Computed values

[LDA on r²SCAN+rVV10 geometries] t-ZrO2 (101) slab in vacuum (P42/nmc, 6 cation layers), indexed on a 3.6 × 3.6 × 5.2 Å cell, with 2 H2O taken up on each face, doped with 1 La for Zr and 1 interstitial H per 45 Å² cell, dopants in the middle layers (remark: not checked against measurements): E_sol vs. La2O3 (hexagonal, consumed), H2O (consumed) and ZrO2 (monoclinic, released) = 0.109 eV per La